First-principles data

F- and NH-containing amorphous Si₃N₄ after atomic rearrangement, one impact of a neutral 25 eV H atom, perpendicular incidence, target point 0.1 Å from the highest Si, line 0.69 Å from F lying 0.6 Å above the top and 0.10 Å from Si lying 0.8 Å below the top, substrate at 0 K, depth zero at the host's highest atom and negative above it
functional: r²SCAN molecular dynamics
remark: one trajectory, not a mean; a learned potential made the glass
kinetic energy of the slab (at 6.1 fs): 0.78 eV
kinetic energy of the slab (at 7.1 fs): 1.11 eV
kinetic energy of the slab (at 9.1 fs): 1.05 eV
kinetic energy of the slab (at 11.8 fs): 1.40 eV
kinetic energy of the slab (at 14.9 fs): 2.34 eV
kinetic energy of the slab (at 16.9 fs): 1.88 eV

a-Ga-Zn-O (cation ratio Ga:Zn = 1:1), O vacancy holding one H (charge 0; as H on metal; the missing O was bonded to 1 Ga and 3 Zn; nearest metals Zn at 2.0 Å, Zn at 2.0 Å, Ga at 2.0 Å, Zn at 2.1 Å and Zn at 3.6 Å)
functional: HSE06
remark: not checked against measurements; a learned potential made the glass
energy relative to the mean of the two neighbouring charge states (positive if this form is never stable): 1.57 eV

hydroxylated rutile SnO2(110), with 4.7 terminal OH and 4.7 bridging OH per nm², ordered monolayer of the aminosilane C10H17NSi (O-H* + R-SiMe2(NMe2) → O-SiMe2R* + HNMe2, R = phenyl)
functional: optB88-vdW on rev-vdW-DF2 geometries
remark: not checked against measurements; sensitive to the slab's thickness; a small difference, which magnifies errors
reaction energy per added molecule (on going from 2.33 to 3.11 per nm², negative if favourable): 1.0 eV

Zr (P6₃/mmc), Zn interstitial defect
functional: PBEsol on r²SCAN geometries
remark: not checked against measurements
solution energy (against bulk Zn): 1.67 eV

cation-codoped polar orthorhombic Hf₀.₅Zr₀.₅O₂ containing Sc (12.5% of cation sites) and W (6.25% of cation sites), cell relaxed to zero stress, single Hf₁₃Zr₁₃Sc₄W₂O₆₄ SQS, all units switched together via the tetragonal structure
functional: r2SCAN
remark: not checked against measurements; the tetragonal structure is distorted
switching barrier: 36.9 meV per formula unit
energy of the reversed state relative to the start, with the dopants left in place: 2.8 meV per formula unit
spontaneous polarization (half the charge switched along c): 48.1 μC/cm²

ordered GeSe₀.₂₅S₀.₇₅ (P1̄), Ta substituting for Ge, chemically ordered alloy, 2i site, 3 S neighbors, mean bond length 2.44 Å
functional: HSE06
remark: spin-orbit coupling matters here, and is left out; less sure for a partly filled d or f shell; a charge may not be stable
transition level above valence band (+3/+2): 0.10 eV
transition level below conduction band (+3/+2): 1.54 eV
transition level above valence band (-1/-2): 1.51 eV
transition level below conduction band (-1/-2): 0.13 eV

(Li, Ga)-codoped w-ZnO with Li on 16.7% and Ga on 16.7% of cation sites, fully relaxed, one Zn₃₂Li₈Ga₈O₄₈ SQS, lowest unconstrained polarization switching pathway found for 48 f.u.
functional: HSE06 on r²SCAN+rVV10 geometries
remark: not checked against measurements
switching barrier: 42.8 meV per formula unit

amorphous SiO₂ with a surface concentration of 1.4 free –OH sites/nm², etch step (*O)3SiF + HF(g) → (*O)2SiF2 + *OH (HF breaking the Si-O back bond, with a neighbouring group of the surface as the proton's relay), at the silicon atom that originally has one 1.58 Å Si-F bond and 1.63, 1.63 and 1.65 Å Si-O bonds, losing the 1.63 Å bond, 1.45 nm² per cell
functional: rev-vdW-DF2//r²SCAN+rVV10
remark: r2SCAN+rVV10 missed its lab check on barriers; one patch of a glass that a learned potential made; one site of one small amorphous model; other bonds change too; the surface is metastable, as it has a lower form
activation barrier (from the adsorbed state): 1.70 eV
transition-state energy (relative to the separated reactants): 1.12 eV
reverse barrier: 2.23 eV